With r2SCAN+U, we obtain for Ni5V(PO4)6 [#146] a mean atoms-in-molecules (AIM) basin volume for Ni of 8.8 Å3, a mean atoms-in-molecules (AIM) basin volume for V of 6.3 Å3, a mean atoms-in-molecules (AIM) basin volume for P of 2.8 Å3 and a mean atoms-in-molecules (AIM) basin volume for O of 14.6 Å3. With r²SCAN, we obtain for La4Ni2Rh [#43] a mean atoms-in-molecules (AIM) basin volume for La of 24.5 Å3, a mean atoms-in-molecules (AIM) basin volume for Ni of 25.4 Å3 and a mean atoms-in-molecules (AIM) basin volume for Rh of 29.0 Å3. With r2SCAN+rVV10, we obtain for Ti5Te6Se2 [C2/m] a mean atoms-in-molecules (AIM) basin volume for Ti of 11.1 Å3, a mean atoms-in-molecules (AIM) basin volume for Te of 34.6 Å3 and a mean atoms-in-molecules (AIM) basin volume for Se of 30.1 Å3. With r²SCAN, we obtain for Ta4Pt5Sn5 [#82] a mean atoms-in-molecules (AIM) basin volume for Ta of 15.4 Å3, a mean atoms-in-molecules (AIM) basin volume for Pt of 26.0 Å3 and a mean atoms-in-molecules (AIM) basin volume for Sn of 21.8 Å3. With r²SCAN, we obtain for MgPdAgGe [#216] a mean atoms-in-molecules (AIM) basin volume for Mg of 5.6 Å3, a mean atoms-in-molecules (AIM) basin volume for Pd of 21.6 Å3, a mean atoms-in-molecules (AIM) basin volume for Ag of 19.7 Å3 and a mean atoms-in-molecules (AIM) basin volume for Ge of 18.1 Å3. Calculations on La8GaAl7O24 [#221] with r²SCAN yield a mean atoms-in-molecules (AIM) basin volume for La of 16.7 Å3, a mean atoms-in-molecules (AIM) basin volume for Ga of 6.2 Å3, a mean atoms-in-molecules (AIM) basin volume for Al of 3.0 Å3 and a mean atoms-in-molecules (AIM) basin volume for O of 11.6 Å3. With r²SCAN, we obtain for Ca8Ag2In [Cm] a mean atoms-in-molecules (AIM) basin volume for Ca of 20.0 Å3, a mean atoms-in-molecules (AIM) basin volume for Ag of 66.6 Å3 and a mean atoms-in-molecules (AIM) basin volume for In of 68.5 Å3. Calculations on Sc4MgGa5 [P4/mmm] with r²SCAN yield a mean atoms-in-molecules (AIM) basin volume for Sc of 12.3 Å3, a mean atoms-in-molecules (AIM) basin volume for Mg of 6.2 Å3 and a mean atoms-in-molecules (AIM) basin volume for Ga of 26.1 Å3.